{"compound": "amorphous oxide with a metal composition of In:Ga:Zn = 2:1:2", "system": "Zn atom (bonded to 4 O; 3.97 Å from the defect) at interstitial H (charge -1; as H on metal; nearest metals Zn at 1.6 Å, Zn at 1.7 Å, Ga at 2.8 Å, Zn at 3.3 Å and Ga at 3.3 Å)", "method": "r²SCAN", "remark": "not checked against measurements; a learned potential made the glass; usually not the lowest form at this charge; without the cell's charged background, about 0.2 eV higher per unit of positive charge; with the core hole its sign may differ", "initial-state Zn 1s binding-energy shift (relative to its element's mean in the defect-free film) [eV]": 0.60, "initial-state Zn 1s binding-energy shift (relative to the same atom without the defect) [eV]": 0.13}
{"compound": "half-Heusler MgPdSb", "space_group": "F-43m", "system": "r2SCAN structure", "method": "HSE06 + Boltzmann transport with a constant mean free path", "remark": "not checked against measurements", "transverse orbital magnetoresistance Δρ/ρ (averaged over three axes, with field times mean free path at 100 T nm) [%]": 0.70, "transverse orbital magnetoresistance Δρ/ρ (averaged over three axes, with field times mean free path at 1000 T nm) [%]": 20, "longitudinal orbital magnetoresistance Δρ/ρ (averaged over three axes, with field times mean free path at 100 T nm) [%]": 0.81, "longitudinal orbital magnetoresistance Δρ/ρ (averaged over three axes, with field times mean free path at 1000 T nm) [%]": 19}
{"compound": "amorphous In-Ga-Zn oxide (In:Ga:Zn = 1:3:2)", "system": "O atom (neighbours Ga at 1.96 Å (which has 5 O), In at 2.18 Å (6 O), Zn at 2.29 Å (5 O); H at 0.990 Å; 0.99 Å from the defect) at an O vacancy holding two H (charge +1; as one H on metal and a hydroxyl; the missing O was bonded to 2 Ga and 2 Zn; nearest metals Zn at 1.7 Å, Ga at 1.9 Å, Ga at 2.3 Å, Zn at 2.5 Å and Ga at 3.4 Å)", "method": "LAK on r²SCAN geometries", "remark": "a learned potential made the glass; it may ionize in a larger cell; this form is never the stable one in HSE06", "net s spin on the atom (in its PAW sphere) [electrons]": 0.007, "net p spin on the atom (in its PAW sphere) [electrons]": 0.068}
{"compound": "zinc-blende InP", "space_group": "F-43m", "system": "vacancy of In, charge 0, spin 1/2, about Cs symmetry", "method": "HSE", "remark": "a lower, rearranged state exists; the state is in doubt", "net spin on all the In atoms [electrons]": 0.64, "net spin on all the P atoms [electrons]": 0.36}
{"compound": "H-covered Si(001)-2×1", "system": "reaction H* + H* → H2(g) (recombinative desorption) at facing atoms of two dimer rows (Ge-H and Ge-H), 2.36 nm² cell", "method": "rev-vdW-DF2//r²SCAN+rVV10", "remark": "not checked against measurements", "reaction energy (to the separated products) [eV]": 1.64}
{"compound": "ZrO2 (polar orthorhombic, No. 29) doped with Sc and Nb on 3.12% and 3.12% of the cation sites respectively", "system": "stress-free, one quasi-random Zr30ScNbO64 cell", "method": "HSE", "remark": "not checked against measurements", "theoretical band gap (counting any defect levels) [eV]": 4.77}
{"compound": "O at an interstitial site in amorphous In-Zn oxide (In:Zn = 1:1 at. ratio)", "system": "at a site where it rests at charge 0 as a peroxide ion, with O bonded to Zn at 2.02 Å, In at 2.24 Å, and O bonded to In at 2.19 Å, In at 2.32 Å", "method": "DD-PBE0", "remark": "a learned potential made the glass; not checked against measurements, and a related check on crystals missed; a single hole may be bound too weakly; one site in one model; includes a lasting rearrangement of the glass", "effective correlation energy U [eV]": -1.28}
{"compound": "reaction SiH3N(CH3)2(g) + SiHCl3(g) → SiH3SiCl3(g) + HN(CH3)2(g)", "method": "ωB97M-V on a saddle from the learned potential OrbMol-v2", "remark": "not checked against measurements; DFT didn't confirm this saddle", "transition-state electronic energy relative to the separated reactants (singlet path, step 2 of 2) [kJ/mol]": 92.4}
{"compound": "the gas-phase reaction AlH2(hfac) → Al(hfac) + H2", "system": "hfac: hexafluoroacetylacetonate", "method": "r²SCAN+rVV10//ωB97M-V", "remark": "the same calculation in ωB97M-V missed its lab check on main-group barriers", "activation enthalpy at 298 K (one step) [kJ/mol]": 298.0}
{"compound": "the gas-phase reaction Ag(NMe2) → AgH + MeN=CH2", "method": "ωB97M(2)//PBE0-D3(BJ)", "remark": "not checked against measurements", "activation enthalpy at 298 K (one step) [kJ/mol]": 147.6}
{"compound": "cubic BP", "system": "Cl_P center, charge +2, no free-carrier scattering, 1e20 defects/cm³", "method": "HSE06 (partly with r²SCAN force constants) + T-matrix and Boltzmann transport", "remark": "the same calculation in r2SCAN missed its lab check on dopants that give free carriers; from a small supercell, whose images affect the defect strongly", "lattice thermal conductivity at 300 K (free paths limited by boundaries to 20 nm) [W/(m K)]": 28.1, "lattice thermal conductivity at 300 K (free paths limited by boundaries to 100 nm) [W/(m K)]": 63.1, "lattice thermal conductivity at 300 K (free paths limited by boundaries to 1000 nm) [W/(m K)]": 104}
{"compound": "(0001) surface of β-Si3N4 bearing 6.0 NH2 and 6.0 NH per square nanometer", "system": "band of the antisymmetric N-H stretch of hydrogen-bonded NH2 bonded to Hf and Si (one mode per cell) at the reacting site before the step N-HfCl3* + NH3 → N-HfCl2(NH2)* + HCl (earlier: HfCl4 binds at N-H and loses Cl as HCl), 1.5 nm² cell", "method": "GGA-PBEsol", "remark": "such values missed their lab check in r2SCAN+rVV10", "harmonic wavenumber [cm-1]": 3322}